Computed values

As1 Ga4 In1 Sb4 [Cm], neutral arsenic self-interstitial, 30-atom host supercell, chemical potentials taken from the elemental phases | GAM (remark: doubtful: it includes the strain energy of another functional's geometry) | formation energy: 3.42 eV
Ca1 H6 Ir1 Na1 [F4̄3m], neutral hydrogen self-interstitial, 72-atom host supercell, chemical potentials taken from the elemental phases | r²SCAN+D3(BJ) (remark: doubtful: it includes the strain energy of another functional's geometry) | formation energy: 2.31 eV
As2 Ga3 P1 [P3m1], neutral arsenic vacancy (site 1 of 4), 36-atom host supercell, chemical potentials taken from the elemental phases | DFT-HSE06 (remark: doubtful: it includes the strain energy of another functional's geometry) | formation energy: 3.81 eV
O1 Si10 Sr10 [C2/m], neutral silicon vacancy (6-fold site), 42-atom host supercell, chemical potentials taken from the elemental phases | DFT-PBEsol | formation energy: 1.62 eV